Within DFT-LDA, Cd₃HgSe₈Zn₄ (R3m, rhombohedral) is found to have a conduction-band effective mass of 0.05 m₀.
Within DFT-LDA, AlGaN₄Sc₂ (Cm, monoclinic) is found to have a conduction-band effective mass of 0.38 m₀.
Cd₂MgS₃TeZn (Pm, monoclinic) was studied in GGA-PBE, where its conduction-band effective mass equals 0.15 m₀.
Within SCAN, Al₄As₂GaInP₄ (C2, monoclinic) (remark: doubtful) is found to have a conduction-band effective mass of 0.37 m₀.
Within GGA-PBE, CdHgSe₂Te₂Zn₂ (Pmm2, orthorhombic) (remark: doubtful: the gap is so narrow that the bands may be inverted) is found to have a conduction-band effective mass of 0.04 m₀.
Within r²SCAN, AlInO₃ (R3m, rhombohedral) is found to have a conduction-band effective mass of 0.29 m₀.
Cl₂ILi₃ (I4/mmm, tetragonal) was studied in LAK, where its conduction-band effective mass equals 0.50 m₀.
A two-dimensional (2D) nanosheet of Mo₂S₃Se₃W (Cm, monoclinic) (2L) was studied in DFT-LDA (remark: doubtful), where its conduction-band effective mass equals 0.58 m₀.
AlBrCl₅Cs₂In (I4mm, tetragonal) was studied in GGA-PBE, where its conduction-band effective mass equals 0.44 m₀.
Within rev-vdW-DF2, a two-dimensional (2D) nanosheet of Sb₂SnTe₄ (R-3m, rhombohedral) (2L) is found to have a conduction-band effective mass of 0.09 m₀.
Within GGA-PBE, AlGaPSb (R3m, rhombohedral) (remark: doubtful: the gap is so narrow that the bands may be inverted) is found to have a conduction-band effective mass of 0.14 m₀.
I₄Li₃Na (Pm-3m, cubic) was studied in GGA-PBE, where its conduction-band effective mass equals 0.30 m₀.